ZrGaAl₂ in P4/mmm, #123, V(Al)⁰, 32-atom supercell, referenced to the pure elements by MACE-MPA-0 (machine-learned potential) → formation energy 0.8 eV
Ag₂CuAl₄(010) surface in Imm2, #44, film 9.6 angstroms in thickness by GGA-PBEsol → computed band gap 0.0 eV
ZrCoNiZn in F-43m by MACE-MPA-0 (machine-learned potential) → lowest optical phonon at the zone centre (negative if imaginary) 164.9 cm⁻¹
ordered Zr₀.₂₅Ti₀.₇₅Zn₂ in P3m1, #156 by r²SCAN → density of states within about 0.4 eV of the Fermi level 0.438 states/eV per atom, spin polarisation near the Fermi level -7.13 %, largest spin moment on one atom 1.436 μB
LaZn₃N₃ in P6₃/mmc, #194 by HSE → computed widest gap near the Fermi level 1.926 eV, computed gap between filled and empty levels 1.926 eV
BaMgAuGa₂(100) surface in Imm2, #44, film 8.9 angstroms in thickness by r²SCAN → mean distance to the nearest neighbour 2.807 Å, distance between the film's outermost nuclei 6.839 Å, shortest distance between two atoms 2.627 Å
Nb₂MoSe₂Te₄ in P3m1, #156, Cl(Se) (site 1 of 2), 1 of 8 replaced by rVV10 (remark: doubtful: the cells may differ in a second way, such as a distortion that only some of them made, so their differences needn't come from the stated change) → substitution energy 0.2 eV
Sr5Ga2 in C2/c, (001) surface, 8.1 Å film by GGA-PBEsol → density of states within about 0.2 eV of the Fermi level 1.220 states/eV per atom
PtNi3 in I4/mmm by r²SCAN+rVV10 → computed band gap 0.0 eV
InGeS₃, freestanding sheet by HSE → ionization energy 6.9 eV
Ir₈In in I4/mmm, #139, Ni(Ir) (next to 2 In and 10 Ir), 1 of 24 replaced by r²SCAN+rVV10 (remark: doubtful: it includes the strain energy of another functional's geometry) → substitution energy -0.1 eV
TiVRuSn(110) surface in F4̄3m, #216, film 11.1 angstroms in thickness by LDA → net magnetic moment 0.6 μB/atom
YHOS(010) surface in P2₁/m, #11, film 3.9 angstroms in thickness by r²SCAN+D3(BJ)-ATM → ionization energy 5.3 eV
GaB5N6 in P-62m by r²SCAN+rVV10 → density 3.022 g/cm³, mean distance to the nearest neighbour 1.487 Å, lattice constant a 4.537 Å, lattice constant c 6.406 Å, mean distance from B to its 3 nearest neighbours 1.469 Å, mean distance from Ga to its 3 nearest neighbours 1.759 Å
SbAsN₂O₂ in P1, #1 by LDA (remark: doubtful: it includes the strain energy of another functional's geometry) → energy of mixing from SbNO and AsNO in the Cc structure -8.628 meV/atom
GeSi₈C(112̄0) surface in R3m, #160, film 3.7 angstroms in thickness by optB88-vdW → ionization energy 5.2 eV
BaScAgS2Se in Cmcm, Mg substituting for Ag, 1 in 6 by GGA-PBEsol (remark: doubtful) → substitution energy -1.3 eV
GeSiC in I4̄m2, #119 by r²SCAN+D3(BJ) → volume 14 Å³/atom
CuCr2Te4 in I41/amd, Fe substituting for Cu, 1 in 4 by HSE → largest spin moment on one atom 3.511 μB
SrCa₃Zn(010) surface in Cm, #8, film 8.2 angstroms in thickness by r²SCAN → mean distance to the nearest neighbour 3.193 Å, distance between the film's outermost nuclei 6.740 Å, shortest distance between two atoms 3.002 Å
HfNb₂WN₄(112̄0) surface in P6̄m2, #187, film 7.4 angstroms in thickness by r²SCAN+SOC → work function 4.0 eV
La₂Pd₃InSn₄ in P4̄m2, #115 by r²SCAN+SOC → density of states within about 0.4 eV of the Fermi level 0.374 states/eV per atom
HfZrTiTe6 in P3m1, Bi substituting for Hf, 1 in 4 by rev-vdW-DF2 → density of states within about 0.4 eV of the Fermi level 0.411 states/eV per atom
A15 V₃Sn, Ge(Sn), 1 of 8 replaced by PBEsol+DMFT → largest lasting moment of a d shell in the paramagnet 0.428 μB, largest instantaneous moment of a d shell 1.965 μB